First-principles data

* (01-12) surface of α-AlF3 at its hexacoordinate site, reaction Al(NMe2)* + 2 F* → Al vacancy + AlF2(NMe2)(g) at a top Al atom (originally bonded to 6 F), 1.92 nm² cell: rev-vdW-DF2//r2SCAN+rVV10 (remark: not checked against measurements) etch product desorption energy 4.56 eV
* fluorinated monoclinic HfO2(-111) surface at a F coverage of 18.3 nm⁻², reaction Hf(tfac)* + 3 F* → Hf vacancy + HfF3(tfac)(g) (tfac = trifluoroacetylacetonate) at a top Hf atom (originally bonded to 6 F; already out on the surface, 6.3 Å from its lattice site), in a rebuilt form of the surface, 1.31 nm² cell: rev-vdW-DF2//r2SCAN+rVV10 (remark: not checked against measurements; the surface has many rebuilt forms, and lower ones may exist; the surface is metastable, as it has a lower form) etch product desorption energy 2.73 eV
* ScF3(100) at its fivefold site, reaction ScI2* + F* → Sc vacancy + ScFI2(g) at a top Sc atom (originally bonded to 5 F), 1.62 nm² cell: rev-vdW-DF2//r2SCAN+rVV10 (remark: not checked against measurements; a state may be metastable; includes a rearrangement of the surface; the vacancy's form may be peculiar to r2SCAN+rVV10) etch product desorption energy 5.11 eV